crystal & space group & case & functional & remark & result & experiment \\
\hline
ordered Mg$_{0.5}$Cd$_{0.5}$Se$_{0.25}$Te$_{0.75}$ & Amm2, no. 38 & - & DFT (PBEsol) & - & cell volume per atom 32.0 Å³/atom & - \\
defect chalcopyrite ZnGa2Se4 & I-4 & Ag substituting for Zn, 1 in 5 & hybrid DFT (HSE06) & - & calculated widest DOS gap near the Fermi level E$_{F}$ 2.319 eV; calculated HOMO-LUMO gap 0.000 eV & undoped ZnGa2Se4 (defect chalcopyrite, I-4): band gap = 2.2 eV (298 K, approximate) \\
Rb$_{2}$TeCl$_{6}$ & I4/m, no. 87 & (101) face, 5.9 Å film & WC & doubtful: it includes the strain energy of another functional's geometry & surface energy 0.04 J/m^2 & - \\
GaAl$_{5}$P$_{3}$As$_{3}$ & Pmm2, no. 25 & neutral P on the Al site (site 5 of 5), 24-atom cell, from the pure elements & DFT (r2SCAN) & - & energy of formation 3.19 eV & - \\
LaZnAl & C2/m, no. 12 & - & DFT (r2SCAN) & - & incompressibility 56 GPa & - \\
MnSnS$_{4}$ & P2/m, no. 10 & 2D sheet, 1 layer & DFT-LDA & - & cleavage energy 0.32 J/m^2 & - \\
SnSe & I4/mmm & (110) surface, 9.1 Å film & mBEEF & doubtful: it includes the strain energy of another functional's geometry & surface energy 0.17 J/m^2 & - \\
Be$_{3}$HgTe$_{2}$S$_{2}$ & Cmm2, no. 35 & - & hybrid DFT (HSE06) & - & average electron effective mass 0.20 m_0 & - \\
ordered Ga$_{0.375}$Al$_{0.625}$P & Amm2, no. 38 & Si-for-Ga substitution (site 2 of 2), 1 in 6 & hybrid DFT (HSE06) & - & calculated widest DOS gap near the Fermi level E$_{F}$ 1.964 eV; calculated HOMO-LUMO gap 0.000 eV & - \\
Ga$_{3}$NPAs & P3m1, no. 156 & S-for-As substitution (site 1 of 2), 1 in 8 & r²SCAN+rVV10 & doubtful: the moment doesn't fit the electron count, so bands are partly filled on this k-mesh & calculated HOMO-LUMO gap 0.000 eV & - \\
MgTi$_{4}$N$_{5}$ & Immm, no. 71 & neutral Ti on the Mg site, 50-atom cell, from the pure elements & hybrid DFT (HSE06) & doubtful: it includes the strain energy of another functional's geometry & energy of formation -1.70 eV & - \\
ZrCuGeAs & P4/nmm, no. 129 & - & DFT (r2SCAN) & - & mean density of states in a window of roughly ±0.4 eV centred on E$_{F}$ 0.195 states/eV per atom & - \\
CaAu$_{2}$AgZn$_{2}$ & P$\bar{3}$m1, no. 164 & - & PET-OMAD-S (machine-learned potential) & - & isotropic shear modulus μ (Hill approximation) 27.15 GPa; Hill Young's modulus E$_{H}$ 72.34 GPa; elastic stiffness coefficient c$_{11}$ 147.6 GPa; elastic stiffness coefficient c$_{12}$ 85.77 GPa; elastic stiffness coefficient c$_{13}$ 49.80 GPa; elastic stiffness coefficient c$_{33}$ 65.12 GPa & - \\
GeClBr & Pmn2$_{1}$, no. 31 & Au-for-Ge substitution, 1 in 8 & DSH & - & calculated widest DOS gap near the Fermi level E$_{F}$ 2.653 eV; calculated HOMO-LUMO gap 0.000 eV & - \\
MgGeO$_{3}$ & - & thin (110)-oriented layer, about 8 Å thick, with Se for the outermost O & r²SCAN-L & - & EA 4.92 eV & - \\
CaNiAl & Pbcm & (010) surface, 3.7 Å film & SevenNet-l3i5 (machine-learned potential) & - & surface energy 1.23 J/m^2 & - \\
YSc$_{4}$AlN$_{6}$ & Pm, no. 6 & neutral Al on the Sc site (site 2 of 4), 24-atom cell & vdW-DF3-opt1 & - & calculated widest DOS gap near the Fermi level E$_{F}$ 0.392 eV; calculated HOMO-LUMO gap 0.392 eV & - \\
Pd$_{12}$CuSn$_{6}$ & R$\bar{3}$, no. 148 & - & hybrid DFT (HSE06) & - & mean density of states in a window of roughly ±0.4 eV centred on E$_{F}$ 0.297 states/eV per atom & - \\
SrCuGaN & P4/nmm, no. 129 & (100) face, 15.0 Å film & rev-vdW-DF2 & doubtful: it includes the strain energy of another functional's geometry & surface energy 1.12 J/m^2 & - \\
HfTi3Ge2Si6 & C2 & - & DFT (r2SCAN) & - & lattice parameter a 4.913 Å; length of lattice vector b 8.433 Å; cell length c 8.667 Å & - \\
YIn$_{7}$P$_{8}$ & P4/mmm, no. 123 & far pair & r²SCAN+SOC & - & mean density of states in a window of roughly ±0.4 eV centred on E$_{F}$ 0.434 states/eV per atom & - \\
Hf$_{6}$Zr$_{2}$N & Fm$\bar{3}$m, no. 225 & - & optB88-vdW & - & mean density of states in a window of roughly ±0.2 eV centred on E$_{F}$ 1.062 states/eV per atom & - \\
Al$_{6}$N$_{2}$P$_{3}$As & Cm, no. 8 & neutral P on the N site (site 2 of 2), 36-atom cell, from the pure elements & optPBE-vdW & doubtful: it includes the strain energy of another functional's geometry & energy of formation 1.56 eV & - \\
SrRhBi & P2$_{1}$/m, no. 11 & (010) face, 9.0 Å film & WC & - & work function Φ 3.58 eV & - \\